Simulation summary

[r2SCAN] amorphous InGaZnO4 (cooled at 270 K/ps), O atom (bonded to 4 In; 3.70 Å from the defect) at an O vacancy (charge +2; the missing O was bonded to 3 In and 1 Ga; nearest metals In at 2.0 Å, In at 2.2 Å, Ga at 2.8 Å, In at 2.8 Å and In at 3.5 Å) (remark: such values missed their lab check; a learned potential made the glass; the structure isn't a minimum in HSE06; includes a lasting rearrangement of the glass): ¹⁷O C_Q = -2.49 MHz, asymmetry ηQ of the quadrupole coupling tensor = 0.41